Compound, Symmetry, System, Theory, Remark, Result
Cr4NbTa, "P6_3mc, no. 186", -, r2SCAN, -, electronic density of states near the Fermi level (within about 0.4 eV) 0.893 states/eV per atom; ΔH_mix relative to TaCr2 (P63/mmc) and NbCr2 (P63/mmc) 0.462 meV atom⁻¹
Hf2N5NbTi2, "R3m, no. 160", -, PBEsol, -, electronic density of states near the Fermi level (within about 0.4 eV) 0.384 states/eV per atom
L21 InMnNi2, -, "neutral Mn vacancy defect (VMn), cell size N_atoms = 32", r2SCAN, -, electronic density of states near the Fermi level (within about 0.4 eV) 0.539 states/eV per atom; spin polarization ratio near the Fermi energy -36.91 %; total spin magnetic moment of the cell 36.11 μ_B; largest local spin magnetic moment μ_spin 3.922 μ_B
Ga3Hf5, "P6_3/mcm, no. 193", "neutral Hf vacancy defect (VHf) (8-fold site), cell size N_atoms = 32", PBEsol, "doubtful: the average over energy may be far from the value at the Fermi level itself, and can even change the other way", electronic density of states near the Fermi level (within about 0.4 eV) 0.778 states/eV per atom
Ag2CdO4Ti, "P-3m1, no. 164", "Zr atom occupying a Ti lattice site (ZrTi), 1-in-4 replacement", PBE, -, electronic density of states near the Fermi level (within about 0.4 eV) 0.700 states/eV per atom
C8NbSi4Ta3, "I-4m2, no. 119", "neutral Si-on-Ta antisite defect (SiTa) (site 2 of 2), cell size N_atoms = 32", PBEsol, -, electronic density of states near the Fermi level (within about 0.4 eV) 0.475 states/eV per atom
CoNi2Si6, "P-3m1, no. 164", "Cu atom occupying a Ni lattice site (CuNi), 25% Cu substitution", revPBE, -, electronic density of states near the Fermi level (within about 0.4 eV) 0.241 states/eV per atom
AlBe2GaIr4, "R-3m, no. 166", "Si atom occupying an Al lattice site (SiAl), 1-in-4 replacement", r2SCAN, "doubtful: the average over energy may be far from the value at the Fermi level itself, and can even change the other way", electronic density of states near the Fermi level (within about 0.4 eV) 0.213 states/eV per atom
Mo3ReS8, "Pm, no. 6", -, PBE+D3(BJ), doubtful, electronic density of states near the Fermi level (within about 0.4 eV) 0.343 states/eV per atom
SSe7TiZr3, "P3m1, no. 156", "Sb atom occupying a Se lattice site (SbSe) (site 5 of 7), 1-in-21 replacement", PBE+D3(BJ), -, electronic density of states near the Fermi level (within about 0.4 eV) 0.329 states/eV per atom
VZr, "Pm-3m, no. 221", "neutral Zr-on-vanadium antisite defect (Zr_V), cell size N_atoms = 32", PBEsol, -, electronic density of states near the Fermi level (within about 0.4 eV) 1.370 states/eV per atom; spin polarization ratio near the Fermi energy -1.59 %; total spin magnetic moment of the cell 1.487 μ_B; largest local spin magnetic moment μ_spin 1.773 μ_B
alpha-MoSi2, -, "Ta atom occupying a Mo lattice site (TaMo), 11.1% Ta substitution", LDA, -, electronic density of states near the Fermi level (within about 0.4 eV) 0.179 states/eV per atom